Computed values

Ga vacancy near the interface of Al2O3 on GaN(0001), GaN side of interface 2, the N-face (000-1) of GaN facing Al2O3, 4.2 Å in, 4 N neighbours by r²SCAN (remark: one site in one model; a metastable level in HSE06; the defect moves or rebonds away from this site; includes a wider rearrangement of the stack; not converged with the cell's size; a broken-symmetry spin state; the same calculation in HSE06 missed its lab check) -> +2/+1 CTL relative to the GaN VBM 0.18 eV
H_i at the SiO2/GaN interface for both polarities of GaN, 2.2 Å into GaN from interface 2, N face (000-1) of GaN against SiO2, bonded to 1 N at charge +1 and to 3 Ga at charge -1 by HSE (remark: one site in one model; this method missed its lab check) -> +1/-1 CTL relative to the GaN VBM 3.06 eV, thermodynamic transition level (+1/-1), energy below the conduction band edge of GaN 0.16 eV, (+1/-1) charge transition level above the a-SiO2 VBM 4.12 eV, E_CBM(a-SiO2) − ε(+1/-1) 3.35 eV
interstitial H near the pseudomorphic Al0.25Ga0.75N/GaN(0001) interface, 2.5 Å into the Al0.25Ga0.75N from interface 1, the Ga face, (0001), of GaN against Al0.25Ga0.75N, bonded to 1 Ga + 1 N at charge +1, bonded to 1 Al + 2 Ga at charge -1 by r²SCAN (remark: one site in one model; one charge is only metastable; its depth differs with its charge; the same calculation in HSE06 missed its lab check) -> +1/0 CTL relative to the GaN VBM 2.94 eV
interstitial H near the interface of Si3N4 on the polar faces of GaN, 5.4 Å into the GaN from interface 2, the N face, (000-1), of GaN against Si3N4, bonded to 1 Ga + 1 N at charge +1, bonded to 3 Ga at charge -1 by TASK (remark: one site in one model; the same calculation in HSE06 missed its lab check) -> +1/-1 CTL relative to the GaN VBM 2.33 eV